First-principles data

formula & space group & theory & result \\
\hline
low-temperature Ir$_{2}$LaSi$_{2}$ & - & r2SCAN & imaginary part of the interband dielectric function at 0.5 eV 17; imaginary part of the interband dielectric function at 0.75 eV 22; imaginary part of the interband dielectric function at 1 eV 24; imaginary part of the interband dielectric function at 1.25 eV 18; imaginary part of the interband dielectric function at 1.5 eV 14; imaginary part of the interband dielectric function at 2 eV 14 \\
tetragonal AlZnYCa & P4mm, #99 & r2SCAN & imaginary part of the interband dielectric function at 0.5 eV 73; imaginary part of the interband dielectric function at 0.75 eV 29; imaginary part of the interband dielectric function at 1 eV 18; imaginary part of the interband dielectric function at 1.25 eV 17; imaginary part of the interband dielectric function at 1.5 eV 19; imaginary part of the interband dielectric function at 2 eV 21 \\
rhombohedral GaZn$_{2}$IrSc$_{4}$ & R$\bar{3}$m, #166 & r2SCAN & imaginary part of the interband dielectric function at 0.5 eV 59; imaginary part of the interband dielectric function at 0.75 eV 37; imaginary part of the interband dielectric function at 1 eV 28; imaginary part of the interband dielectric function at 1.25 eV 22; imaginary part of the interband dielectric function at 1.5 eV 20; imaginary part of the interband dielectric function at 2 eV 17 \\
monoclinic AlPd$_{3}$Ca & Cm, #8 & r2SCAN & imaginary part of the interband dielectric function at 0.5 eV 56; imaginary part of the interband dielectric function at 0.75 eV 38; imaginary part of the interband dielectric function at 1 eV 32; imaginary part of the interband dielectric function at 1.25 eV 27; imaginary part of the interband dielectric function at 1.5 eV 22; imaginary part of the interband dielectric function at 2 eV 15 \\
tetragonal Ga$_{2}$IrNiLa & I$\bar{4}$m2, #119 & r2SCAN & imaginary part of the interband dielectric function at 0.5 eV 53; imaginary part of the interband dielectric function at 0.75 eV 52; imaginary part of the interband dielectric function at 1 eV 32; imaginary part of the interband dielectric function at 1.25 eV 23; imaginary part of the interband dielectric function at 1.5 eV 21; imaginary part of the interband dielectric function at 2 eV 15 \\
hexagonal In$_{3}$Cu$_{2}$RhLa$_{3}$ & P$\bar{6}$2m, #189 & r2SCAN & imaginary part of the interband dielectric function at 0.5 eV 66; imaginary part of the interband dielectric function at 0.75 eV 49; imaginary part of the interband dielectric function at 1 eV 31; imaginary part of the interband dielectric function at 1.25 eV 17; imaginary part of the interband dielectric function at 1.5 eV 20; imaginary part of the interband dielectric function at 2 eV 21 \\
CrNi2Ir & I-4m2 & r2SCAN & imaginary part of the interband dielectric function at 3 eV 23; imaginary part of the interband dielectric function at 5 eV 6.5 \\
cubic SnNi$_{7}$ & Fm$\bar{3}$m, #225 & r2SCAN & imaginary part of the interband dielectric function at 0.5 eV 169; imaginary part of the interband dielectric function at 0.75 eV 82; imaginary part of the interband dielectric function at 1 eV 45; imaginary part of the interband dielectric function at 1.25 eV 39; imaginary part of the interband dielectric function at 1.5 eV 25; imaginary part of the interband dielectric function at 2 eV 19 \\
hexagonal Al$_{12}$Ir$_{7}$Ca$_{2}$ & P$\bar{6}$, #174 & r2SCAN & imaginary part of the interband dielectric function at 0.5 eV 60; imaginary part of the interband dielectric function at 0.75 eV 34; imaginary part of the interband dielectric function at 1 eV 31; imaginary part of the interband dielectric function at 1.25 eV 31; imaginary part of the interband dielectric function at 1.5 eV 22; imaginary part of the interband dielectric function at 2 eV 15 \\
tetragonal Zn$_{4}$Ba$_{2}$GeSi$_{3}$ & P$\bar{4}$m2, #115 & r2SCAN & imaginary part of the interband dielectric function at 3 eV 20; imaginary part of the interband dielectric function at 5 eV 7.7 \\
orthorhombic Pd$_{5}$Ba$_{2}$Ge$_{4}$ & Fmmm, #69 & r2SCAN & imaginary part of the interband dielectric function at 0.5 eV 54; imaginary part of the interband dielectric function at 0.75 eV 45; imaginary part of the interband dielectric function at 1 eV 32; imaginary part of the interband dielectric function at 1.25 eV 17; imaginary part of the interband dielectric function at 1.5 eV 12; imaginary part of the interband dielectric function at 2 eV 9.7 \\
orthorhombic Cu$_{4}$Ca$_{3}$Si$_{4}$ & Immm, #71 & r2SCAN & imaginary part of the interband dielectric function at 0.5 eV 53; imaginary part of the interband dielectric function at 0.75 eV 31; imaginary part of the interband dielectric function at 1 eV 30; imaginary part of the interband dielectric function at 1.25 eV 18; imaginary part of the interband dielectric function at 1.5 eV 12; imaginary part of the interband dielectric function at 2 eV 8.6 \\
BaMg2Pd3 & P6/mmm & r2SCAN & imaginary part of the interband dielectric function at 3 eV 7.6; imaginary part of the interband dielectric function at 5 eV 4.6 \\
Y8PdGa2 & C2/m & r2SCAN & imaginary part of the interband dielectric function at 0.5 eV 64; imaginary part of the interband dielectric function at 0.75 eV 39; imaginary part of the interband dielectric function at 1 eV 34; imaginary part of the interband dielectric function at 1.25 eV 28; imaginary part of the interband dielectric function at 1.5 eV 23; imaginary part of the interband dielectric function at 2 eV 18 \\
trigonal Mn$_{4}$Ti$_{5}$ & P$\bar{3}$m1, #164 & r2SCAN & imaginary part of the interband dielectric function at 0.5 eV 84; imaginary part of the interband dielectric function at 0.75 eV 57; imaginary part of the interband dielectric function at 1 eV 39; imaginary part of the interband dielectric function at 1.25 eV 23; imaginary part of the interband dielectric function at 1.5 eV 19; imaginary part of the interband dielectric function at 2 eV 16 \\
tetragonal Sn$_{6}$Rh$_{4}$Sr & I$\bar{4}$2m, #121 & r2SCAN & imaginary part of the interband dielectric function at 0.5 eV 21; imaginary part of the interband dielectric function at 0.75 eV 16; imaginary part of the interband dielectric function at 1 eV 15; imaginary part of the interband dielectric function at 1.25 eV 11; imaginary part of the interband dielectric function at 1.5 eV 13; imaginary part of the interband dielectric function at 2 eV 26 \\
rock-salt SnS & Fm-3m & r2SCAN & imaginary part of the interband dielectric function at 0.5 eV 16; imaginary part of the interband dielectric function at 0.75 eV 13; imaginary part of the interband dielectric function at 1 eV 13; imaginary part of the interband dielectric function at 1.25 eV 16; imaginary part of the interband dielectric function at 1.5 eV 19; imaginary part of the interband dielectric function at 2 eV 25 \\
hexagonal PdRu$_{6}$P$_{4}$ & P$\bar{6}$m2, #187 & r2SCAN & imaginary part of the interband dielectric function at 3 eV 14; imaginary part of the interband dielectric function at 5 eV 12 \\
Sc3MgIr4 & R-3m & r2SCAN & imaginary part of the interband dielectric function at 0.5 eV 44; imaginary part of the interband dielectric function at 0.75 eV 15; imaginary part of the interband dielectric function at 1 eV 33; imaginary part of the interband dielectric function at 1.25 eV 31; imaginary part of the interband dielectric function at 1.5 eV 24; imaginary part of the interband dielectric function at 2 eV 13 \\
Ir4Zn2InSn & P4/mmm & r2SCAN & imaginary part of the interband dielectric function at 3 eV 12; imaginary part of the interband dielectric function at 5 eV 5.7 \\
orthorhombic Cr$_{3}$WV$_{4}$ & Pmmm, #47 & r2SCAN & imaginary part of the interband dielectric function at 0.5 eV 63; imaginary part of the interband dielectric function at 0.75 eV 35; imaginary part of the interband dielectric function at 1 eV 28; imaginary part of the interband dielectric function at 1.25 eV 17; imaginary part of the interband dielectric function at 1.5 eV 18; imaginary part of the interband dielectric function at 2 eV 26 \\
orthorhombic SnPt$_{6}$Mg$_{5}$ & Cmmm, #65 & r2SCAN & imaginary part of the interband dielectric function at 3 eV 11; imaginary part of the interband dielectric function at 5 eV 5.6 \\
hexagonal ZnMg$_{2}$ & P$\bar{6}$2m, #189 & r2SCAN & imaginary part of the interband dielectric function at 0.5 eV 133; imaginary part of the interband dielectric function at 0.75 eV 78; imaginary part of the interband dielectric function at 1 eV 58; imaginary part of the interband dielectric function at 1.25 eV 69; imaginary part of the interband dielectric function at 1.5 eV 63; imaginary part of the interband dielectric function at 2 eV 20 \\
tetragonal Cu$_{3}$NiLa$_{2}$Ge$_{4}$ & P$\bar{4}$m2, #115 & r2SCAN & imaginary part of the interband dielectric function at 0.5 eV 61; imaginary part of the interband dielectric function at 0.75 eV 33; imaginary part of the interband dielectric function at 1 eV 24; imaginary part of the interband dielectric function at 1.25 eV 22; imaginary part of the interband dielectric function at 1.5 eV 17; imaginary part of the interband dielectric function at 2 eV 15 \\